{"compound": "Ca2CoIr", "space_group": "R3m, No. 160", "method": "r2SCAN+rVV10", "dNN(Co–Ir) [Å]": 2.34, "dNN(Ca–Co) [Å]": 3.02, "dNN(Ca–Ir) [Å]": 3.03}
{"compound": "GaxFe1−xAs (x = 0.875)", "space_group": "F-43m, No. 216", "system": "substitutionally disordered alloy", "method": "DFT-r2SCAN", "remark": "HSE06's gap comes out narrower than the semilocal one, so one of them is wrong", "enthalpy of formation [eV atom⁻¹]": -0.36}
{"compound": "AlAsO4", "space_group": "P3121", "system": "interstitial H", "method": "r2SCAN with HSE06 band edges", "(+/0) thermodynamic transition level above the valence band edge [eV]": 4.16, "(+/0) thermodynamic transition level below the conduction band edge [eV]": 2.12, "(0/-) thermodynamic transition level above the valence band edge [eV]": 4.33, "(0/-) thermodynamic transition level below the conduction band edge [eV]": 1.95}
{"compound": "AlxGa1−xN (x = 0.5)", "space_group": "P6_3mc, No. 186", "system": "substitutionally disordered alloy", "method": "DFT-HSE06", "calculated Eg [eV]": 4.29}
{"compound": "In4AsP3", "space_group": "Amm2, No. 38", "system": "substitutional sulfur impurity at the phosphorus site (S_P), 4d (0, 0.25, 0.62), growth limit minimizing the defect's ΔHf", "method": "r2SCAN+rVV10 with HSE06 band edges", "midgap formation energy [eV]": -0.05}
{"compound": "Ag3SbSe4", "space_group": "Pmn21", "system": "Ag vacancy, site 4b at 0.2 0.28 0.37, in the growth that favours it most", "method": "r2SCAN+rVV10 with HSE06 band edges", "formation energy in the 0 charge state with the Fermi level at the valence band maximum [eV]": 0.83, "formation energy in the -1 charge state with the Fermi level at the valence band maximum [eV]": 0.88}
{"compound": "Ba2PtZrO6", "space_group": "Fm-3m", "system": "Al on Zr's site, in the growth that favours it most", "method": "r2SCAN with HSE06 band edges", "remark": "further charges may be stable", "formation energy in the 0 charge state with the Fermi level at the valence band maximum [eV]": 2.11, "formation energy in the -1 charge state with the Fermi level at the valence band maximum [eV]": 2.65}
{"compound": "(110) Ti2NiIr surface", "space_group": "Fm-3m, No. 225", "system": "outermost layer Ti2NiIr, subsurface Ti2NiIr", "method": "DFT-r2SCAN", "specific surface energy [J/m²]": 1.82}
{"compound": "CaSnF6", "space_group": "Fm-3m, No. 225", "system": "tin-on-calcium antisite defect (Sn_Ca), Δμ at the growth limit of lowest defect ΔHf", "method": "r2SCAN with HSE06 band edges", "remark": "further charges may be stable", "midgap formation energy [eV]": -0.16}
{"compound": "HgInAsSe", "space_group": "R3m, No. 160", "system": "mercury-on-indium antisite defect (Hg_In), Δμ at the growth limit of lowest defect ΔHf", "method": "r2SCAN+rVV10 with HSE06 band edges", "midgap formation energy [eV]": 1.02}
{"compound": "(101) FeAs2 surface", "space_group": "Pnnm, No. 58", "system": "outermost layer As, subsurface Fe", "method": "DFT-r2SCAN", "perpendicular relaxation of the outermost arsenic atoms away from the slab's central plane [Å]": -0.08}
{"compound": "(01-11) LiYCu2P2 surface", "space_group": "P-3m1, No. 164", "system": "outermost layer Li, subsurface Cu and, on the other side, outermost layer Cu, subsurface P", "method": "DFT-r2SCAN", "average surface energy [J/m²]": 0.96, "directionally averaged mean tensile surface stress f [N/m]": 1.3}
{"compound": "PtN2S2", "space_group": "C2/m", "system": "S vacancy", "method": "r2SCAN+rVV10 with HSE06 band edges", "(+/0) thermodynamic transition level above the valence band edge [eV]": 0.66, "(+/0) thermodynamic transition level below the conduction band edge [eV]": 2.00, "(0/-) thermodynamic transition level above the valence band edge [eV]": 2.03, "(0/-) thermodynamic transition level below the conduction band edge [eV]": 0.63, "(-/2-) thermodynamic transition level above the valence band edge [eV]": 2.56, "(-/2-) thermodynamic transition level below the conduction band edge [eV]": 0.11}
{"compound": "(111) MgAg2Zn surface", "space_group": "Fm-3m, No. 225", "system": "outermost layer a half layer of Ag, subsurface Mg", "method": "DFT-r2SCAN", "WF [eV]": 3.81}
{"compound": "Bi6MgO8(SO4)2", "space_group": "C2, No. 5", "system": "native oxygen interstitial (O_i)", "method": "r2SCAN with HSE06 band edges", "remark": "further charges may be stable", "unpaired-electron count n_unp at a net charge of +2": 0.00, "unpaired-electron count n_unp at a net charge of +1": 1, "unpaired-electron count n_unp at a net charge of 0": 0.00, "unpaired-electron count n_unp at a net charge of -2": 0.00}
{"compound": "(100) olivine-type CaYGaO4 surface", "system": "outermost layer GaO, subsurface 2 O, from the bulk band edges", "method": "DFT-HSE06", "CBM depth below vacuum [eV]": 2.30}